DFT results

crystal; symmetry; case; theory; remark; result
Ni2SnSb; P-6m2; -; r²SCAN+rVV10; -; formation energy -0.28 eV/atom
In5P3AsSb; Cm; -; HSE06 hybrid DFT; -; "theoretical widest gap near the Fermi level 0.591 eV; theoretical gap between filled and empty levels 0.591 eV"
(100)-oriented TaNb2C3 surface; P4/nmm; 7.9 Å film; HSE06 hybrid DFT; -; theoretical band gap 0.00 eV
Ba3Si2As4; C2/c; (001) surface, 12.9 Å film; HSE06 hybrid DFT; -; surface energy 0.36 J/m2
(111)-oriented Y6Al2C surface; Fm-3m; 11.1 Å film; HISS; -; theoretical band gap 0.00 eV
Pd8Zn2Se; P4/mmm; neutral selenium-site vacancy, 44-atom cell; r²SCAN+D3(BJ)-ATM; -; density of states within about 0.4 eV of the Fermi level 0.721 states/eV per atom
(010)-oriented KCN surface; Cc; 8.7 Å film; HSE12; -; theoretical smallest direct gap 6.970 eV
K2NaCoN6O12; Fm-3; neutral hydrogen interstitial, 44-atom cell, from the pure elements; r²SCAN+rVV10; -; formation energy 0.67 eV
MnPdO4; C2/m; neutral antisite palladium on the manganese sublattice, 36-atom cell; rVV10; not the ground state; "net spin moment of the cell 15 μB; largest spin moment on one atom 2.579 μB"
Cu2TeSe3; Cc; -; GGA-PBEsol; -; elastic Debye temperature 207.8 K
wurtzite MgTe; -; magnesium-site strontium, 1 in 24; MACE-MPA-0 (machine-learned potential); -; substitution energy -0.81 eV
ZrSeTe; -; neutral Se vacancy in a sheet, 36-atom cell, from the pure elements; DFT-LDA; doubtful: it includes the strain energy of another functional's geometry; formation energy 2.72 eV